AlN (aluminum nitride), C_Al defect, N↑ − N↓ equivalent to 0 μB at q = +1 and 1 μB at q = 0; HISS (remark: such values missed their lab check); E_rel (q = +1, from the q = 0 geometry) 1.43 eV
individual Cr adatom at the Ag(111) B-step with triangular microfacets; transition-state theory on r2SCAN+rVV10 (remark: this method missed its lab check on barriers; only a scale, as the barrier is under 3 kT); terrace site-to-site jump frequency per path at 25 °C 3.7e+11 s⁻¹; terrace site-to-site jump frequency per path at 100 °C 4.9e+11 s⁻¹; terrace site-to-site jump frequency per path at 250 °C 6.9e+11 s⁻¹; terrace site-to-site jump frequency per path at 400 °C 8.3e+11 s⁻¹
a-SiO2 terminated by OH at an areal density of 4.1 nm⁻², band of the antisymmetric N-C stretch of CH3 bonded to N (the higher in wavenumber of 2 such; one mode per cell) at the reacting site after the step O-H* + SiMe2(NMe2)2 → O-SiMe(NMe2)2* + CH4, supercell cross-section 1.5 nm²; r2SCAN+rVV10 (remark: one small patch, and a learned potential made the glass; the product may have lower forms); ⟨d⟩ of the stretching bonds 1.453 angstrom; longitudinal interatomic force constant (Cartesian IFC) of the bond 20.9 eV/Å²; contribution of the assigned motion to the band 64 %
HfZrO4 in Pc, N on O's site next to Sr on Hf's site, polar orthorhombic phase, Hf and Zr in alternate (001) planes, charge +2, spin 1/2, on the O site with 2 Hf and 1 Zr at a mean 2.11 Å, about C1 symmetry, nucleus: Zr with 6 O at 1.99 to 2.48 Å and 1 N at 2.23 Å, 2.23 Å from the atom with the most spin; DD-PBE0 on HSE06 geometries (remark: the isotropic part lacks core polarization); ⁹¹Zr dipolar hyperfine term T (A∥ = a_iso + 2T) -6.05 MHz
Ga-substituted polar orthorhombic Hf0.25Zr0.75O2 with Ga on 12.5% of cation sites and 3.12% of the O sites vacant to compensate it, zero external stress, single Zr21Hf7Ga4O62 SQS cell, concerted ferroelectric switching via tetragonal geometry; r2SCAN+rVV10 (remark: not checked against measurements; the polar phase is strongly distorted; the reversed state isn't stable); barrier to reach the tetragonal phase 8.6 meV per formula unit
Si28B24N54C8H10 model of amorphous SiBCN with 8 at.% hydrogen, reaction B-N + CH3OH → B-OCH3 + H-N of one molecule with one B-N bond, lowest among the bonds of this kind examined; PBE0-D3(BJ) on r2SCAN+rVV10 geometries (remark: barely checked against measurements; the glass is a bond-switching model; this glass's gap and easiest reactions may be those of defects; probably about 0.2 eV too low, to judge by coupled cluster on molecules; the molecule may have easier ways to react; the attacked bond doesn't fully break); energy of the transition state with respect to the separated reactants (free molecule and glass) -0.77 eV
low-density amorphous InGaZnO4 (5.53 g/cm³), O atom (bonded to 1 In, 1 Ga and 1 Zn; 3.36 Å from the defect) at an O vacancy with one H 4.3 Å away (charge +1; as H on metal; the missing O was bonded to 3 Ga and 1 Zn; the metals nearest to the vacant site are Ga at 2.1 Å, Zn at 2.2 Å, Ga at 2.4 Å, Ga at 2.5 Å and Ga at 3.1 Å); r²SCAN (remark: such values missed their lab check; a learned potential made the glass; the structure isn't a minimum in HSE06); oxygen-17 quadrupolar coupling C_Q 4.03 MHz; quadrupolar asymmetry 0.09
amorphous multicomponent oxide with In, Ga and Zn cations in a mole ratio of 5:1:6, O atom (bonded to 2 In and 1 Zn; to 2 In and 2 Zn without the defect; 3.97 Å from the defect) at interstitial H (charge -1; as a hydroxyl; nearest metals Zn at 2.3 Å, In at 2.5 Å, Ga at 2.8 Å, In at 3.0 Å and Zn at 3.2 Å); LAK on r2SCAN geometries (remark: such values missed their lab check; a learned potential made the glass; it may ionize in a larger cell; metals trap two of the electrons, and in HSE06 such forms are almost never as stable as charge +1; includes a lasting rearrangement of the glass); oxygen-17 quadrupolar coupling C_Q 3.87 MHz
(2×1) phase of H-covered Si(001), band of the Ge-B stretch of BH2 bonded to Ge and Si (mixed with the twist of BH2 bonded to Ge and Si; one mode per cell) at the reacting site after the step BH3(g) + H* → BH2* + H2(g) (at a surface Ge atom next to Si), supercell cross-section 2.4 nm²; GGA-PBEsol (remark: not checked against measurements; the product may have lower forms); infrared band strength per cell for out-of-plane polarisation 0.4 km/mol
wurtzite ZnO in P63mc, Mo on Zn's site, net spin 0 μB at charge +4 and 1 μB at charge +3; HSE06 (remark: an unsure charge correction; such values missed their lab check); E_rel (q = +4, from the q = +3 geometry) 1.03 eV; Huang-Rhys parameter for charge state +4, from the relaxed geometry of charge state +3 35; effective mode energy in charge state +4, one-dimensional +4/+3 configuration coordinate 25 meV; E_rel (q = +3, from the q = +4 geometry) 1.16 eV; Huang-Rhys parameter for charge state +3, from the relaxed geometry of charge state +4 39; effective mode energy in charge state +3, one-dimensional +4/+3 configuration coordinate 26 meV
aluminum silicate model compound SiF3-OAl(OH)2(H2O) undergoing Si–O cleavage by HF in aqueous medium, 3 additional explicit H₂O, etchant at 1 mol L⁻¹, associative reaction path; PBE0-D3(BJ)/SMD//B3LYP-D4 (remark: this method missed its lab check; the change with temperature is unreliable; the metal has fewer neighbors than in many solids, so may react far more easily than its film; the metal may hold too few waters; forms with a further bridge, which can be much lower, were left out); decadic logarithm of the Eyring–Polanyi rate per bond in s⁻¹ at 80 °C with etchant at 1 mol dm⁻³ 5.1
Ge(100)-(2×1) slab fully I-capped at the dimers, one I per dimer atom, etch step (*Ge)2(*GeI)GeI + Br(g) → (*Ge)2GeIBr + *GeI• (Br• breaking the Ge-Ge dimer bond), 1.28 nm^2 surface supercell; r2SCAN+rVV10 (remark: this method missed its lab check on barriers; its electronic state is in doubt; semilocal DFT tends to lower or remove radicals' barriers; the etchant has already bound at the start; the saddle may be that of another motion; without the halogen atom's spin-orbit coupling); transition state energy with respect to the separated reactants -0.55 eV
rutile SnO2 in P42/mnm, Cu on Sn's site, charge 0, spin 3/2, about C2v symmetry, nucleus: Sn with 6 O at 2.05 to 2.08 Å, 3.69 Å from the atom with the most spin, mean of 4 alike; r2SCAN on HSE06 geometries (remark: the ground state is unsure); atomic spin population (Voronoi partitioning) 0.001 electrons
Ir3Ta intermetallic in Pm-3m, No. 221, cleavage along the (100) plane, L1₂-ordered; r²SCAN (remark: this method missed its lab check; leaves out plastic flow and lattice trapping); mode I critical stress intensity factor from the Griffith criterion, minimized over crack-front directions 2.02 MPa m^0.5; ideally brittle (Griffith) mode I toughness, maximised over crack front orientation 2.04 MPa m^0.5
gas-phase ligand exchange NiCl2 + Al(N(CH3)2)3 → Ni(N(CH3)2)Cl + Al(N(CH3)2)2Cl; ωB97X-D3(BJ); ΔrS(298 K, 1 bar) 37.0 J/(mol K); zero-point energy correction to the reaction enthalpy -1.0 kJ mol⁻¹
gas-phase dissociative electron attachment e⁻ + BCl2(hfac) → BCl(hfac)⁻ + Cl, hfac: hexafluoroacetylacetonato; ωB97M-V//ωB97X-D3(BJ) (remark: not checked against measurements); thermochemical onset at 0 K 0.47 eV
amorphous multicomponent oxide with In, Ga and Zn cations in a mole ratio of 2:3:1, O atom (bonded to 1 In and 2 Ga at 1.84 to 2.18 Å), defect-free, melt-quenched sample 7; r2SCAN with semicore states (remark: such values missed their lab check; a learned potential made the glass); oxygen-17 quadrupolar coupling C_Q 5.80 MHz
Cu replacing Si at the (103)[010] STGB in C11b MoSi2, 0.99 nm² per solute atom; r²SCAN (remark: not checked against measurements); ΔE_seg for the lowest-energy segregation site, bulk MoSi2 substitutional reference (negative = attractive) -1.12 eV
ZrSi2 in Cmcm, Mo on Zr's site; PBEsol on r2SCAN geometries (remark: not checked against measurements); defect formation energy of dissolved Mo, chemical potentials fixed by bulk Mo and bulk Zr 2.18 eV
Ni(111) + adatom, reaction Ni* + CO(g) → Ni(CO)(g) at the added Ni atom (originally bonded to 3 Ni), 1.30 nm^2 surface supercell; rev-vdW-DF2//r2SCAN+rVV10 (remark: not checked against measurements); energy change of the overall reaction per etched atom 1.10 eV
cubic diamond (C), V_C-Be_C associate, N↑ − N↓ equivalent to 2 μB at q = -2 and 1 μB at q = -3; DD-r2SCAN (remark: an unsure charge correction); triple acceptor level (2−/3−) above Ev 5.09 eV; triple acceptor level (2−/3−) below Ec 0.49 eV
amorphous HfO2 film with TiN(001) top and bottom electrodes, Hf atom (bonded to 6 O at 1.95 to 2.50 Å and 1 N at 2.31 Å; bonded to the added O; 2.4 Å into the amorphous HfO2 from the electrode's outer plane) at interstitial O (1.9 Å into the amorphous HfO2 from the electrode's outer plane) in a stack; PBEsol ΔSCF on r2SCAN geometries (remark: atoms' shifts narrowly missed their lab check; one small model of the interface; the stack has a lower, rebuilt form; includes a wider rearrangement of the stack; atoms move off their sites; a final state screened by an electron from the metal, up to 1 eV under the poorly screened one; the oxide's binding energies are probably too high); Hf 4f binding-energy shift from gaseous HfF4 (Fermi-level reference for the solid, vacuum-level reference for the gas) -8.38 eV
the reaction Sc(Me-amd)Cp2* + H* → Sc(Me-amd)(Cp)* + CpH* on Sc/Si-terminated ScSi(010) (axes c < a < b), Me-amd: N,N'-dimethylacetamidinate; rev-vdW-DF2 (remark: this method puts whole depositions too far uphill; an adsorbate's ring lies on the surface, and has nearly left its metal); ΔE_rxn (species adsorbed separately) 0.27 eV
amorphous multicomponent oxide with In, Ga and Zn cations in a mole ratio of 10:1:1, O atom (bonded to 4 In; 3.61 Å from the defect) at interstitial H (charge -1; as a hydroxyl; nearest metals In at 2.7 Å, In at 2.8 Å, In at 2.8 Å, In at 3.0 Å and In at 3.0 Å); LAK on r2SCAN geometries (remark: such values missed their lab check; a learned potential made the glass; metals trap two of the electrons, and in HSE06 such forms are almost never as stable as charge +1; includes a lasting rearrangement of the glass); oxygen-17 quadrupolar coupling C_Q -1.54 MHz